Relaxed structures from a DFT study of interstitial H near the interface of amorphous ZrO2 on amorphous Al2O3

They can include metastable forms and reference structures, such as a clean host or a free molecule. Learned potentials proposed many of the starting structures, and made any amorphous part.

A periodic cell (Al52HO158Zr40, net moment 1 μB), relaxed in r2SCAN:
251
Lattice="11 0 0 0 11 0 0 0 23.5601" pbc="T T T"
Al 3.301 7.114 0.017
O 0.724 4.495 0.116
Zr 0.03 6.551 0.14
Zr 4.632 2.268 0.441
O 7.163 7.247 0.449
Zr 1.233 9.391 0.42
O 9.655 3.064 0.503
O 3.752 5.393 0.483
O 2.402 0.131 0.653
Zr 8.146 1.812 0.858
Zr 4.383 9.973 1.042
O 10.172 8.299 1.086
Zr 8.046 8.899 1.085
O 1.729 7.411 1.199
O 4.378 7.786 1.355
O 8.618 10.958 1.453
O 7.438 4.958 1.581
O 0.892 1.918 1.686
O 6.318 9.81 1.717
Zr 5.292 5.805 1.918
O 4.364 1.165 2.035
O 5.008 3.717 1.986
O 10.192 5.833 2.108
Zr 0.012 3.777 2.159
O 1.022 9.6 2.517
O 6.987 1.673 2.631
Zr 2.173 0.59 2.83
O 3.559 10.005 2.921
O 1.617 4.317 3.058
Zr 10.644 7.981 3.1
Zr 2.866 8.063 3.084
O 8.487 8.939 3.135
O 3.87 6.228 3.324
Zr 8.283 5.321 3.374
O 6.647 6.684 3.367
Zr 7.353 10.779 3.365
Zr 5.161 2.469 3.615
O 9.471 3.545 3.552
O 1.243 6.978 3.859
O 3.279 1.7 4.156
O 6.937 3.943 4.243
O 8.964 0.641 4.327
O 9.364 6.928 4.413
O 0.974 0.73 4.481
O 6.094 9.616 4.495
O 4.38 4.047 4.645
Zr 2.588 5.146 4.57
Zr 7.431 7.945 4.898
Zr 8.317 2.487 5.039
O 10.942 8.939 4.979
O 3.376 8.405 5.107
O 6.382 1.525 5.192
O 1.797 3.483 5.643
Zr 10.407 10.795 5.557
O 7.472 6.003 5.767
O 8.569 9.458 5.771
Zr 2.295 1.474 5.989
Zr 5.765 4.806 5.99
Zr 10.8 7.176 6.139
Zr 4.683 9.449 6.098
O 1.52 5.991 6.195
O 4.085 0.432 6.282
O 10.043 1.996 6.284
O 10.126 5.179 6.306
O 4.103 5.956 6.479
O 7.699 3.447 6.743
O 6.418 8.329 6.666
O 1.273 10.898 6.812
O 4.8 3.284 7.167
Zr 0.695 4.161 7.198
Zr 5.712 1.434 7.365
O 1.031 8.127 7.502
O 7.753 0.81 7.561
Zr 8.439 5.231 7.576
Zr 7.749 9.695 7.595
O 9.901 10.5 7.62
Zr 2.814 6.939 7.698
O 9.354 7.285 7.732
O 1.554 2.373 7.908
O 5.771 10.399 7.935
O 6.375 5.305 8.003
O 3.698 8.782 7.969
Zr 9.498 1.643 8.232
O 9.972 3.754 8.457
Zr 0.721 9.909 8.477
O 1.48 5.48 8.57
O 3.93 1.032 8.878
Zr 5.034 4.229 9.016
O 6.133 2.432 9.189
O 4.046 6.081 9.437
O 10.994 0.807 9.524
O 8.364 9.296 9.501
Zr 4.284 10.079 9.521
O 8.544 5.582 9.623
Zr 2.212 1.803 9.77
O 3.155 3.679 9.797
Zr 9.456 7.451 9.928
O 2.165 10.446 9.866
O 8.875 2.178 10.132
O 0.022 8.754 10.083
O 5.765 8.511 10.157
O 2.256 7.437 10.309
Zr 2.071 5.359 10.506
Zr 9.561 4.054 10.628
O 0.763 3.731 10.66
O 5.812 10.972 10.688
Zr 5.613 1.915 11.076
O 5.568 4.069 11.061
O 10.638 6.092 11.114
Zr 4.458 7.289 11.081
Zr 7.256 9.626 11.187
Zr 10.17 0.845 11.446
O 3.689 1.642 11.431
O 3.668 9.137 11.479
O 8.428 7.865 11.613
Zr 1.552 8.979 11.571
O 1.264 1.448 11.765
O 8.212 0.333 11.952
O 8.211 4.475 12.189
O 3.231 5.944 12.23
O 6.143 6.57 12.236
O 10.134 2.708 12.292
Al 6.48 4.835 12.294
O 10.929 10.123 12.322
Al 0.844 3.173 12.372
Al 2.729 1.238 12.878
O 6.483 2.133 12.915
Al 10.757 6.305 12.889
Al 7.534 7.362 13.119
O 1.125 7.481 13.055
O 0.651 4.791 13.214
O 6.924 9.11 13.172
O 2.108 10.487 13.406
Al 8.115 1.362 13.511
O 2.208 2.913 13.536
O 9.082 6.341 13.711
O 4.26 0.657 13.758
Al 2.724 6.635 13.815
O 9.781 0.728 13.911
O 6.555 4.589 14.067
Al 8.359 4.557 14.133
Al 0.306 10.684 14.061
O 3.59 8.211 14.165
Al 5.622 1.551 14.353
Al 3.599 10.045 14.388
O 8.625 2.834 14.486
O 7.017 0.497 14.731
O 4.344 5.858 14.741
Al 1.507 4.105 14.81
Al 6.872 9.722 14.823
O 6.763 7.317 14.912
O 0.844 1.208 15.06
Al 10.201 2.119 15.102
O 1.897 5.857 15.243
Al 4.929 7.517 15.192
Al 5.357 4.58 15.343
O 10.825 9.654 15.42
O 10.832 3.813 15.487
O 5.214 9.582 15.459
O 5.186 2.732 15.622
O 8.236 9.172 15.796
O 3.133 10.857 15.918
O 8.389 5.195 15.961
Al 2.208 1.366 16.137
O 2.412 3.22 16.137
Al 8.204 7.285 16.062
O 9.977 7.047 16.366
O 9.641 1.222 16.534
Al 9.309 10.423 16.517
Al 10.198 5.14 16.597
Al 0.018 8.439 16.683
O 4.386 7.521 16.865
Al 2.15 6.246 16.982
O 5.841 4.881 17.071
Al 4.39 10.166 17.111
Al 5.418 2.363 17.4
O 1.584 7.914 17.352
Al 7.626 4.596 17.507
O 0.665 5.443 17.538
O 7.153 2.779 17.555
O 7.407 7.173 17.682
Al 8.488 1.657 17.763
O 10.264 9.645 17.819
O 7.958 10.985 17.776
O 4.869 0.775 17.896
O 2.307 1.539 17.882
Al 2.478 3.456 17.924
O 9.513 4.268 18.049
O 3.175 5.239 18.009
Al 5.686 7.655 18.009
O 5.662 9.386 18.204
O 3.002 10.036 18.306
H 1.132 1.078 18.574
O 4.292 3.2 18.562
Al 4.865 5.013 18.619
Al 2.142 8.674 18.875
Al 7.01 10.185 18.993
Al 3.371 0.569 19.16
O 1.201 3.583 19.172
O 7.624 5.093 19.243
O 9.06 2.047 19.337
Al 0.136 5.079 19.252
O 5.335 6.596 19.34
O 0.558 0.848 19.396
Al 8.073 6.916 19.442
Al 10.621 10.353 19.394
O 9.819 6.768 19.594
Al 8.811 3.815 19.783
O 7.815 8.816 19.752
O 0.695 9.043 19.843
O 1.189 6.277 20.089
O 3.093 7.934 20.121
O 6.8 0.395 20.328
O 2.803 1.864 20.343
Al 1.07 2.301 20.383
O 5.332 4.417 20.394
Al 3.969 3.183 20.567
Al 0.047 7.552 20.571
O 3.997 10.604 20.604
O 9.525 10.808 20.649
O 10.265 4.245 20.716
Al 8.321 1.28 20.787
Al 2.736 6.305 20.961
O 7.889 3.051 21.124
Al 5.756 6.048 21.143
O 7.318 6.909 21.143
O 2.956 4.477 21.291
Al 4.06 8.852 21.328
Al 5.391 0.252 21.498
O 5.097 2.202 21.541
Al 7.341 8.632 21.468
O 5.757 9.316 21.732
Al 6.389 3.435 21.852
O 4.352 6.915 21.876
O 0.478 2.377 22.059
O 0.014 8.013 22.263
Al 9.599 10.629 22.409
O 8.503 0.999 22.547
Al 10.348 3.833 22.539
O 6.382 5.049 22.561
O 1.955 6.326 22.58
O 8.473 9.289 22.636
O 9.403 5.454 22.932
O 3.128 8.908 22.911
Al 2.475 4.534 23.079
O 0.155 10.969 23.125
O 5.074 0.359 23.235
O 2.756 2.752 23.39
Al 1.281 1.488 23.521
O 6.581 2.68 23.504
Al 7.74 5.665 23.519

A periodic cell (Al52HO158Zr40, charge -1), relaxed in r2SCAN:
251
Lattice="11 0 0 0 11 0 0 0 23.5601" pbc="T T T"
Al 3.307 7.13 0.043
O 0.73 4.524 0.128
Zr 0.059 6.581 0.109
Zr 4.658 2.265 0.424
O 7.106 7.321 0.44
Zr 1.148 9.473 0.376
O 9.637 3.096 0.501
O 3.743 5.408 0.541
O 2.341 0.155 0.577
Zr 8.177 1.759 0.765
O 10.14 8.294 1.039
Zr 4.518 9.976 1.026
Zr 8.091 8.949 1.068
O 1.696 7.546 1.243
O 4.404 7.764 1.393
O 8.648 10.939 1.429
O 7.463 5.053 1.526
O 0.882 1.947 1.665
O 6.344 9.834 1.757
Zr 5.369 5.793 1.855
O 4.353 1.089 1.991
O 5.043 3.68 1.988
Zr 0.038 3.825 2.149
O 10.255 5.877 2.096
O 0.808 9.796 2.399
O 6.977 1.622 2.506
O 3.374 9.867 2.691
Zr 2.126 0.599 2.768
O 1.636 4.314 3.108
Zr 10.666 8.037 3.055
O 8.529 8.941 3.121
Zr 2.996 7.924 3.228
Zr 8.303 5.351 3.338
O 3.961 6.136 3.37
O 6.673 6.714 3.356
O 9.517 3.614 3.548
Zr 7.437 10.82 3.46
Zr 5.228 2.386 3.582
O 1.282 7.056 3.903
O 3.342 1.581 4.135
O 9.125 0.752 4.169
O 6.971 3.941 4.198
O 9.399 6.939 4.389
O 1.016 0.754 4.472
O 6.07 9.569 4.455
Zr 2.691 5.01 4.637
O 4.433 3.904 4.712
Zr 7.469 7.959 4.867
O 6.567 1.394 5.015
Zr 8.385 2.519 5.006
O 10.913 8.957 4.97
O 3.46 8.415 5.129
Zr 10.431 10.844 5.514
O 8.481 9.701 5.641
O 1.854 3.408 5.688
O 7.49 6.013 5.744
Zr 2.372 1.417 5.993
Zr 5.83 4.752 6.018
Zr 10.897 7.152 6.083
O 1.6 5.934 6.182
Zr 4.786 9.467 6.154
O 4.186 0.441 6.327
O 10.038 1.972 6.285
O 10.191 5.171 6.303
O 4.153 5.914 6.468
O 7.702 3.476 6.695
O 6.514 8.348 6.665
O 1.318 10.869 6.777
O 4.87 3.251 7.241
Zr 0.738 4.131 7.237
Zr 8.481 5.259 7.545
O 1.1 8.104 7.464
Zr 5.733 1.427 7.601
O 9.377 7.333 7.645
Zr 7.821 9.737 7.578
O 9.938 10.489 7.583
O 7.781 0.846 7.689
Zr 2.872 6.916 7.72
O 1.533 2.323 7.961
O 6.415 5.279 8.015
O 3.75 8.761 7.97
O 5.827 10.359 7.979
Zr 9.583 1.634 8.279
O 10 3.756 8.45
Zr 0.749 9.896 8.462
O 1.518 5.468 8.568
O 3.963 1.028 8.932
Zr 5.088 4.214 9.1
O 6.144 2.418 9.352
O 4.09 6.07 9.471
O 8.382 9.314 9.49
O 10.998 0.755 9.576
O 8.575 5.608 9.575
Zr 4.291 10.067 9.572
O 3.188 3.657 9.792
O 2.171 10.466 9.839
Zr 2.204 1.803 9.863
Zr 9.456 7.466 9.91
O 0.048 8.728 10.031
O 8.937 2.191 10.142
O 5.762 8.527 10.193
O 2.289 7.439 10.292
Zr 2.105 5.354 10.523
Zr 9.577 4.083 10.649
O 0.823 3.713 10.688
O 5.781 10.989 10.737
O 10.627 6.079 11.098
Zr 4.44 7.318 11.133
O 5.508 4.039 11.163
Zr 7.266 9.662 11.185
Zr 5.568 1.905 11.319
Zr 10.131 0.906 11.526
O 3.648 9.175 11.461
O 3.634 1.635 11.572
O 8.438 7.866 11.581
Zr 1.521 9.003 11.574
O 1.234 1.474 11.869
O 8.149 0.411 11.976
O 8.171 4.449 12.146
O 3.21 5.923 12.226
O 6.145 6.587 12.202
O 10.135 2.803 12.303
Al 6.462 4.861 12.318
O 10.863 10.104 12.293
Al 0.849 3.219 12.446
Al 10.748 6.322 12.882
O 1.095 7.518 12.976
Al 2.666 1.264 13.073
O 6.345 2.045 13.145
Al 7.543 7.355 13.1
O 6.966 9.107 13.133
O 0.652 4.839 13.227
O 2.046 10.432 13.368
Al 8.03 1.358 13.603
O 2.148 2.948 13.687
O 9.069 6.319 13.662
O 9.823 0.777 13.848
Al 2.692 6.643 13.818
O 4.136 0.62 13.963
O 3.614 8.174 14.014
Al 8.347 4.551 14.143
O 6.566 4.675 14.066
Al 0.268 10.632 14.058
Al 3.522 9.945 14.36
O 8.64 2.833 14.502
O 4.285 5.91 14.729
O 7.067 0.411 14.796
Al 5.507 1.367 14.779
Al 6.877 9.654 14.81
Al 1.521 4.212 14.907
O 6.767 7.313 14.869
O 0.885 1.107 15.142
Al 10.245 2.091 15.121
O 1.752 6.039 15.204
Al 4.917 7.558 15.174
Al 5.332 4.674 15.325
O 5.2 9.483 15.352
O 10.816 9.611 15.447
O 5.12 2.943 15.542
O 10.863 3.782 15.534
O 8.231 9.116 15.778
O 8.366 5.183 15.948
Al 8.205 7.259 16.048
O 2.9 10.309 15.961
O 9.972 6.985 16.286
O 2.495 4.064 16.42
O 9.596 1.153 16.486
Al 1.734 0.481 16.579
Al 10.176 5.128 16.616
Al 9.281 10.325 16.567
O 5.151 0.79 16.747
Al 0.037 8.333 16.701
O 4.476 7.526 16.876
Al 2.161 5.966 17.022
Al 4.399 10.172 17.02
O 5.812 4.952 17.087
Al 5.364 2.443 17.249
O 1.634 7.805 17.328
O 7.121 2.794 17.527
Al 7.588 4.607 17.496
O 0.562 5.498 17.637
H 0.676 10.832 17.587
Al 8.447 1.646 17.701
O 7.436 7.181 17.674
O 2.494 1.532 17.778
O 7.971 10.965 17.799
O 10.065 9.376 17.858
Al 2.498 3.311 17.991
O 9.439 4.237 18.026
Al 5.743 7.726 18.024
O 5.649 9.481 18.177
O 3.089 10.074 18.389
O 4.343 3.196 18.547
O 3.157 5.447 18.491
Al 4.886 5.098 18.665
Al 2.223 8.603 18.781
Al 7.034 10.16 18.994
O 1.113 3.511 19.145
Al 10.762 10.359 19.228
O 9.092 2.015 19.276
Al 0.11 5.053 19.302
O 7.593 5.087 19.251
O 5.483 6.684 19.403
Al 2.699 0.467 19.454
Al 8.013 6.889 19.475
Al 8.775 3.783 19.731
O 9.749 6.775 19.676
O 0.744 8.972 19.726
O 0.902 0.595 19.83
O 7.651 8.734 19.788
O 3.078 7.915 20.143
O 1.085 6.215 20.238
O 6.712 0.395 20.281
O 2.78 2.008 20.376
Al 1.012 2.278 20.404
O 5.328 4.465 20.416
Al 3.983 3.237 20.543
Al 0.027 7.589 20.546
O 9.492 10.735 20.452
Al 8.285 1.246 20.684
O 10.198 4.195 20.724
O 3.765 10.628 20.773
Al 2.716 6.264 20.895
O 7.807 3 21.022
Al 5.734 6.08 21.188
O 2.977 4.496 21.348
O 7.348 6.862 21.3
Al 3.973 8.856 21.375
Al 5.286 0.274 21.451
Al 7.254 8.607 21.51
O 5.058 2.227 21.562
O 5.676 9.34 21.733
Al 6.374 3.442 21.833
O 4.343 6.947 21.926
O 0.471 2.428 22.101
Al 9.609 10.578 22.204
O 0.072 8.116 22.26
O 8.551 0.976 22.436
Al 10.34 3.858 22.542
O 6.324 5.035 22.612
O 1.974 6.357 22.617
O 8.448 9.3 22.591
O 9.424 5.513 22.924
O 3.125 8.929 23.032
O 0.096 10.958 23.041
Al 2.491 4.554 23.096
O 5.121 0.365 23.224
O 2.772 2.776 23.438
Al 7.728 5.78 23.409
Al 1.284 1.535 23.493
O 6.608 2.666 23.468

A periodic cell (Al52HO158Zr40, net moment 1 μB), relaxed in r2SCAN:
251
Lattice="11 0 0 0 11 0 0 0 23.5601" pbc="T T T"
O 0.737 4.506 0.127
Al 3.323 7.13 0.084
Zr 0.064 6.559 0.172
Zr 4.654 2.257 0.429
Zr 1.149 9.462 0.392
O 9.642 3.094 0.508
O 3.77 5.398 0.548
O 7.104 7.26 0.466
O 2.342 0.144 0.578
Zr 8.159 1.782 0.828
Zr 4.506 9.983 1.045
O 10.116 8.276 1.065
Zr 8.05 8.914 1.094
O 1.702 7.548 1.273
O 4.409 7.762 1.424
O 8.645 10.924 1.374
O 7.46 4.995 1.565
O 0.885 1.945 1.669
O 6.333 9.833 1.778
Zr 5.37 5.782 1.89
O 4.35 1.073 1.992
O 5.028 3.663 2.005
O 10.258 5.856 2.104
Zr 0.033 3.808 2.167
O 0.786 9.806 2.403
O 6.964 1.603 2.538
O 3.354 9.859 2.707
Zr 2.114 0.595 2.775
O 1.637 4.319 3.104
Zr 10.655 8.059 3.074
O 8.518 8.948 3.136
Zr 2.996 7.921 3.264
Zr 8.3 5.34 3.384
O 3.962 6.129 3.392
O 6.681 6.716 3.356
Zr 7.425 10.797 3.503
Zr 5.214 2.371 3.595
O 9.509 3.603 3.56
O 1.265 7.071 3.928
O 9.122 0.76 4.146
O 3.335 1.571 4.137
O 6.956 3.927 4.211
O 9.395 6.942 4.394
O 1.005 0.765 4.471
O 6.044 9.543 4.462
Zr 2.688 4.992 4.647
O 4.423 3.885 4.728
Zr 7.464 7.952 4.882
O 6.56 1.375 5.04
Zr 8.369 2.505 5.013
O 10.888 8.968 4.982
O 3.447 8.4 5.165
Zr 10.419 10.86 5.507
O 8.44 9.745 5.619
O 1.837 3.402 5.688
O 7.495 5.992 5.723
Zr 2.368 1.415 5.998
Zr 5.822 4.74 6.028
Zr 10.91 7.15 6.077
O 1.608 5.926 6.188
Zr 4.782 9.463 6.173
O 4.182 0.436 6.331
O 10.022 1.963 6.281
O 10.198 5.173 6.301
O 4.156 5.908 6.472
O 7.702 3.468 6.705
O 6.521 8.338 6.677
O 1.313 10.869 6.768
Zr 0.743 4.14 7.25
O 4.865 3.251 7.253
Zr 8.483 5.254 7.537
O 1.106 8.103 7.458
Zr 5.725 1.427 7.609
O 9.368 7.339 7.63
Zr 7.819 9.743 7.575
O 9.927 10.489 7.567
O 7.772 0.849 7.706
Zr 2.88 6.914 7.717
O 1.532 2.321 7.955
O 6.414 5.281 8.01
O 3.756 8.755 7.986
O 5.825 10.355 7.984
Zr 9.57 1.642 8.274
O 9.998 3.763 8.443
Zr 0.736 9.899 8.447
O 1.527 5.481 8.578
O 3.959 1.025 8.926
Zr 5.09 4.222 9.11
O 6.139 2.423 9.362
O 4.092 6.076 9.492
O 8.392 9.33 9.488
O 10.977 0.755 9.564
O 8.566 5.607 9.566
Zr 4.29 10.07 9.577
Zr 2.203 1.803 9.848
O 3.188 3.658 9.794
O 2.161 10.464 9.829
Zr 9.456 7.467 9.885
O 0.054 8.718 10.01
O 8.932 2.213 10.141
O 5.765 8.526 10.216
O 2.294 7.434 10.332
Zr 2.112 5.35 10.535
Zr 9.564 4.101 10.645
O 0.809 3.715 10.657
O 5.78 10.989 10.741
O 10.618 6.085 11.083
O 5.501 4.043 11.175
Zr 4.43 7.329 11.16
Zr 7.276 9.664 11.174
Zr 5.566 1.903 11.325
Zr 10.109 0.927 11.506
O 8.434 7.844 11.549
Zr 1.516 9.015 11.548
O 3.649 9.197 11.463
O 3.629 1.626 11.553
O 1.218 1.48 11.847
O 8.129 0.447 11.965
O 8.149 4.467 12.161
O 6.137 6.609 12.241
O 10.129 2.823 12.313
Al 6.437 4.878 12.332
O 3.223 5.908 12.256
O 10.837 10.113 12.251
Al 0.845 3.225 12.406
Al 10.745 6.336 12.861
Al 2.648 1.273 13.042
O 1.087 7.533 12.977
Al 7.573 7.363 13.091
O 7.08 9.127 13.138
O 6.311 2.032 13.168
O 0.678 4.859 13.173
O 2.043 10.421 13.312
Al 8.002 1.366 13.598
O 2.142 2.962 13.648
O 9.079 6.324 13.669
O 9.81 0.779 13.838
Al 2.661 6.657 13.815
O 4.092 0.648 13.965
O 3.629 8.155 13.967
Al 0.26 10.621 13.992
Al 8.324 4.561 14.128
O 6.533 4.684 14.083
Al 3.545 9.935 14.274
O 8.608 2.842 14.499
O 7.086 0.418 14.823
Al 5.488 1.334 14.8
Al 1.484 4.224 14.836
Al 6.928 9.653 14.809
O 4.258 5.94 14.857
O 6.787 7.366 14.885
O 0.917 1.106 15.061
Al 10.236 2.114 15.055
O 1.693 6.047 15.195
Al 4.929 7.597 15.161
O 5.222 9.516 15.219
O 10.824 3.808 15.445
Al 5.306 4.655 15.351
O 10.831 9.582 15.361
O 5.114 2.916 15.593
O 8.252 9.163 15.867
O 2.894 10.209 15.893
O 8.323 5.22 15.964
Al 8.192 7.275 16.086
O 9.95 7.002 16.349
Al 1.877 0.517 16.408
O 2.381 4.023 16.381
O 9.686 1.216 16.477
Al 10.093 5.029 16.611
Al 0.075 8.33 16.597
Al 9.26 10.452 16.568
O 5.061 0.698 16.714
O 4.494 7.847 16.877
Al 2.036 5.897 16.997
Al 4.393 9.98 16.975
O 5.804 4.987 17.09
Al 5.329 2.319 17.279
H 0.599 10.614 17.323
O 1.582 7.734 17.351
Al 7.529 4.497 17.463
O 7.037 2.714 17.618
O 2.447 1.5 17.726
Al 8.625 1.856 17.736
O 0.431 5.407 17.687
O 7.428 7.271 17.703
O 9.286 3.811 17.793
O 10.371 9.677 17.793
O 8.09 0.09 17.852
Al 2.494 3.288 17.948
Al 5.759 7.801 18.073
O 5.677 9.56 18.241
O 3.004 10.027 18.339
O 3.126 5.431 18.368
O 4.295 3.165 18.522
Al 4.842 5.101 18.63
Al 2.19 8.545 18.801
Al 7.085 10.255 18.981
O 1.176 3.499 19.169
O 7.761 5.123 19.151
Al 2.719 0.425 19.421
O 9.215 1.98 19.396
Al 0.278 5.053 19.409
O 5.428 6.676 19.365
Al 8.078 6.933 19.444
Al 10.718 10.338 19.453
O 0.901 0.588 19.71
Al 8.823 3.765 19.715
O 9.801 6.846 19.701
O 7.748 8.824 19.754
O 0.743 8.961 19.797
O 3.102 7.92 20.155
O 6.737 0.438 20.302
O 1.17 6.263 20.274
O 2.787 1.961 20.366
Al 1.022 2.237 20.393
O 5.345 4.459 20.354
Al 3.982 3.222 20.528
Al 0.054 7.585 20.635
O 9.489 10.728 20.613
Al 8.297 1.268 20.743
O 10.239 4.246 20.689
O 3.784 10.616 20.732
O 7.831 3.04 21.015
Al 2.781 6.301 20.991
Al 5.759 6.081 21.148
O 7.337 6.908 21.189
O 3.002 4.499 21.348
Al 5.297 0.276 21.443
Al 3.998 8.865 21.377
Al 7.284 8.643 21.454
O 5.064 2.235 21.555
O 5.699 9.35 21.696
Al 6.387 3.439 21.833
O 4.366 6.936 21.929
O 0.458 2.41 22.076
O 0.11 8.109 22.332
Al 9.538 10.613 22.375
O 8.498 1.02 22.493
Al 10.345 3.855 22.55
O 6.377 5.047 22.56
O 8.419 9.279 22.629
O 1.995 6.347 22.662
O 9.431 5.5 22.927
O 3.148 8.92 23.038
Al 2.506 4.543 23.111
O 0.088 10.973 23.087
O 5.104 0.356 23.215
O 2.767 2.763 23.428
Al 1.275 1.526 23.5
O 6.599 2.683 23.48
Al 7.744 5.716 23.477
